1. Pt5Cu in #12: r2SCAN (remark: 72% if the elements aren't told apart) proportion of the equilibrium particle surface occupied by the dominant facet type 34 %
2. LuPt2B in #180, (10-11)-oriented surface: r2SCAN surface energy 1.94 J m-2
3. lisiguangite (BiCuPtS3): the study of doping limits (r2SCAN, against HSE06's band edges) n-type doping limit below the CBM -0.13 eV, E_F − E_V at the p-type doping limit -0.39 eV
4. Ca2CdZn2Se5 in #119: r2SCAN+rVV10 V/N 28.1 Å^3/atom
5. alpha-dineodymium trisulfide: r2SCAN volumetric mass density 5.35 g/cm^3, energy relative to the most stable decomposition products -55 meV per atom; vs measured: density 5.46 g/cm³ (orthorhombic, 298 K)
6. ordered Ba0.75Sr0.25O in #221, (1 0 0)-oriented surface: r2SCAN surface energy 0.41 J m-2
7. CuCd2InS4 in I-4: r2SCAN+rVV10 volumetric mass density 4.82 g/cm^3, energy relative to the most stable decomposition products 6 meV per atom, E_coh 3.42 eV atom⁻¹
8. Rb16Hg7MnF32 in #123: r2SCAN0 (remark: the magnetic order is undecided) largest atom-resolved magnetic moment 4.27 μ_B, magnetic polarization J 0.05 T